Calculated properties

r2SCAN run on Hf at the Cu(111)/α-Al2O3(0001) coincidence interface with Al-terminated α-Al2O3, one impurity atom per 0.72 nm², near-coincidence match of 13:4 surface cells, in-plane rotation 13.9°, misfit accommodated by straining Al2O3 -4.2% and -4.2% (remark: not checked against measurements; an idealized interface, with no sites tried inside the Al2O3; the cell's two interfaces act on each other across the thin layer; the fracture surfaces are metastable) finished: E_seg,FS (solute, bulk Cu substitutional site to Cu fracture surface, negative if bound) = -0.88 eV